Computed values

compound	symmetry	functional	average bond length from Pd to its 8 closest atoms [Å]
Sn4Pd3	C2/m, #12	r2SCAN	2.796